First-principles data

1. Mo(110)/a-Al2O3/Mo(110) stack with 6.2 extra O atoms per nm², Mo atom (bonded to 1 O at 2.19 Å, 9 Mo at 2.61 to 3.12 Å and 1 Y at 3.46 Å; bonded to the added Y; in the electrode's outer plane) at Y on Al's site (2.4 Å into the amorphous Al2O3 from the electrode's outer plane) in a stack: LAK ΔSCF on r2SCAN geometries (remark: atoms' shifts narrowly missed their lab check; one small model of the interface; the stack has a lower, rebuilt form) Mo 3d binding energy shift with respect to the same atom without the defect -0.10 eV
2. monolayer MoS2 capped with amorphous SiO2, Mo atom (bonded to 5 S at 2.35 to 2.39 Å; 4.1 Å from the defect's centre; 3.0 Å into the monolayer MoS2 from the other interface) at an S vacancy with added 2 F (charge -1; spin moment 1 μB; 0.7 Å into the monolayer MoS2 from the interface) in a stack: HSE06 ΔSCF on HSE06+D3(BJ) geometries (remark: atoms' shifts narrowly missed their lab check; one small model of the interface; the mean of any spin-split line; includes a wider rearrangement of the stack; atoms move off their sites) Mo 3d CLS referenced to the mean line inside the monolayer MoS2 without the defect -0.75 eV
3. 2H-MoS2 [P63/mmc], P on S's site next to a vacancy of Mo, 2H polytype, at the measured lattice, charge -3, atom: Mo with 5 S at 2.36 to 2.42 Å and 1 P at 2.47 Å, 2.5 Å from the defect: r2SCAN ΔSCF (remark: such values missed their lab check, which had only other elements; an unsure alignment) Mo 3d core-level shift relative to the perfect crystal -1.90 eV, initial-state contribution to the Mo 3d core-level shift relative to the perfect crystal -1.78 eV
4. 2H-WSe2 [P63/mmc], Mo on W's site next to P on Se's site, 2H polytype, at the measured lattice, charge -1, atom: Mo with 1 P at 2.44 Å and 5 Se at 2.52 to 2.53 Å, part of the defect: PBEsol ΔSCF on r2SCAN geometries (remark: such values missed their lab check, which had only other elements) Mo 3d BE shift referenced to the molybdenum-on-tungsten defect with charge 0 -0.56 eV
5. gallium arsenide (GaAs), point defect Mo_Ga, charge -1, atom: Mo with 4 As at 2.43 to 2.44 Å, part of the defect: r2SCAN ΔSCF (remark: such values missed their lab check, which had only other elements; one k-point can split like atoms by about 0.3 eV) Mo 3d binding energy minus that of interstitial molybdenum in charge state 0 -0.26 eV, Mo 3d BE shift due to initial-state effects, relative to the Mo_i defect at q = 0 -0.27 eV, final-state relaxation contribution to the Mo 3d BE shift (reference: Mo interstitial at charge 0) 0.01 eV
6. Mo(110)/monoclinic HfO2(010)/Mo(110) with an excess of 5.6 O atoms nm⁻², Mo atom (bonded to 1 N at 1.90 Å and 10 Mo at 2.59 to 3.36 Å; bonded to the added N; in the electrode's outer plane) at N on O's site (1.7 Å into the monoclinic HfO2(010) from the electrode's outer plane) in a stack: LAK ΔSCF on r2SCAN geometries (remark: atoms' shifts narrowly missed their lab check; one small model of the interface) Mo 3d binding energy shift with respect to the same atom without the defect 0.13 eV